| formula | symmetry | functional | CBM effective mass [m₀] |
|---|---|---|---|
| tetragonal Pb2Mg2SSe3 | P4mm | LDA | 0.22 |